Compound & Symmetry & System & Functional & Result \\
\hline
HgZn4S3Te2 & Cm & neutral Te interstitial, 30-atom cell & LDA & computed maximum gap around the Fermi energy 0.685 eV; computed occupied-unoccupied gap 0.685 eV \\
Ba$_6$Ni$_5$O$_{15}$ & No. 155 & Lu-on-Ba substitution (Lu$_{\mathrm{Ba}}$) (8-fold site), 1 in every 6 substituted & HSE06 & computed maximum gap around the Fermi energy 2.532 eV; computed occupied-unoccupied gap 2.532 eV; total magnetic moment per cell 5 μ_B; maximum local spin moment 1.951 μ_B \\